DFT results

Within r2SCAN meta-GGA, B at the Σ11 [1-10] symmetric tilt grain boundary with (113) boundary plane in fcc Rh (1.19 solute atoms/nm²) (remark: this method missed its lab check) is found to have a ΔE_seg of the lowest-energy segregation site vs. the most stable bulk Rh site (negative = favourable) of -0.84 eV.